Computed values

amorphous InGaZnO4 of low density (5.24 g/cm³), O atom (neighbours Zn at 1.90 Å (which has 4 O), In at 2.08 Å (4 O), In at 2.18 Å (5 O); 2.62 Å from the defect) at interstitial H (charge -1; as H on metal; nearest metals In at 1.9 Å, In at 2.1 Å, Ga at 3.1 Å, Ga at 3.1 Å and Zn at 3.4 Å)
functional: HSE06 on r2SCAN geometries
remark: such values missed their lab check; a learned potential made the glass; usually not the lowest form at this charge; the sign means little, as η is near 1
¹⁷O NMR quadrupolar coupling parameter C_Q: -4.34 MHz
EFG asymmetry parameter η: 0.92